DFT results

Compound; Space group; Method; Remark; net spin moment [Bohr magnetons per atom]
RbBiFe2O5; P2/c; r²SCAN+rVV10; -; 0.00
Hg2RhTaO6; R3; r2SCAN; -; 0.00
K2Bi2SnSe6; P-31m; r²SCAN+rVV10; -; 0.00
KLiBe2H6; C2; r2SCAN; -; 0.00
Pt2Au2S3; I4_1/amd; r²SCAN+rVV10; -; 0.00
KNa3Co2O6; P1; r2SCAN; -; 0.00
YRh2Bi; Fm-3m; r2SCAN; -; 0.00
Sr3CoO5; P6_3; r2SCAN; the magnetic order is undecided; 0.00
MgBr2·2H2O; C2/m; r²SCAN+D3; -; 0.00
LiUNbO6; P21/c; r²SCAN+U; -; 0.00
Sc2Se3; Fddd; r2SCAN; -; 0.00
BiF5; I4/mcm; r²SCAN+D4; -; 0.00
La2AuP2O; C2/m; r²SCAN+rVV10; -; 0.00
MnMoCl4; P422; r²SCAN+U; -; 0.00
MoCrB8; P2/m; r2SCAN; -; 0.00
NbWS; P4/nmm; r²SCAN+rVV10; -; 0.00